{"formula": "RbAg2PO4", "sg": "I-42m", "xc": "r2SCAN", "Vzz(P) [×10²¹ V/m²]": 0.045, "ηQ(P)": 0.00, "Vzz(O) [×10²¹ V/m²]": 8.19, "ηQ(O)": 0.68, "magnitude of CQ(O) [MHz]": 5.07, "maximum oxygen nuclear quadrupole resonance (NQR) frequency [MHz]": 1.41}
{"formula": "KMgCoCl6", "sg": "P312", "xc": "r2SCAN+U+rVV10", "Vzz(K) [×10²¹ V/m²]": -1.56, "ηQ(K)": 0.01, "magnitude of CQ(K) [MHz]": 2.27, "maximum potassium nuclear quadrupole resonance (NQR) frequency [MHz]": 1.14, "Vzz(Mg) [×10²¹ V/m²]": 0.39, "ηQ(Mg)": 0.01}
{"formula": "Mg30MnFeO32", "sg": "P4/mmm", "xc": "r2SCAN+U", "Vzz(Mn) [×10²¹ V/m²]": 0.63, "ηQ(Mn)": 0.00, "magnitude of CQ(Mn) [MHz]": 5.05, "maximum manganese nuclear quadrupole resonance (NQR) frequency [MHz]": 1.52, "Vzz(Fe) [×10²¹ V/m²]": 15.9, "ηQ(Fe)": 0.00}
{"formula": "Mn₅CuTe₈", "sg": "No. 216", "xc": "r2SCAN+rVV10", "Vzz(Cu) [×10²¹ V/m²]": 0.00}
{"formula": "AlZrMg₁₄", "sg": "No. 187", "xc": "r2SCAN", "Vzz(Zr) [×10²¹ V/m²]": 1.47, "ηQ(Zr)": 0.00, "magnitude of CQ(Zr) [MHz]": 6.27, "maximum zirconium nuclear quadrupole resonance (NQR) frequency [MHz]": 1.88, "Vzz(Al) [×10²¹ V/m²]": -0.49, "ηQ(Al)": 0.00}
{"formula": "FeNa₆F₈", "sg": "No. 71", "xc": "r2SCAN+U", "Vzz(Fe) [×10²¹ V/m²]": 20.6, "ηQ(Fe)": 0.08}
{"formula": "TiSb₃P₆O₂₄", "sg": "No. 146", "xc": "r2SCAN+U", "Vzz(Ti) [×10²¹ V/m²]": -1.20, "ηQ(Ti)": 0.00, "magnitude of CQ(Ti) [MHz]": 7.17, "maximum titanium nuclear quadrupole resonance (NQR) frequency [MHz]": 1.54}
{"formula": "Ag2AuGa", "sg": "P4/mmm", "xc": "r2SCAN", "Vzz(Ag) [×10²¹ V/m²]": -3.27, "ηQ(Ag)": 0.88}